Calculated properties

| compound | system | theory | mixing energy relative to isostructural Sn2SSe3 and Ge2SSe3 sheets [meV/atom] |
|---|---|---|---|
| SnGe3S2Se6 | nanosheet | PBEsol | 13.33 |